DFT results

At the DFT (PBEsol) level, the (11-20) surface of 4H-ZnS (P63mc) (9.5 Å film) shows an E_surf of 0.51 J m⁻².

According to PET-OMAD-S (machine-learned potential), AgAu (P4/mmm) has a bulk modulus of 135 GPa.

At the vdW-DF-cx level, the (10-10) surface of ZrTa2C3 (P-3m1) (8.3 Å film) shows an electronic DOS in a window of about ±0.2 eV centered on the Fermi energy of 0.335 states/eV per atom.

At the vdW-DF-cx level, Sn_{Sb} in breithauptite (NiSb) (substituted fraction x = 1/16) (remark: doubtful: it includes the strain energy of another functional's geometry) shows a substitutional energy of -0.18 eV.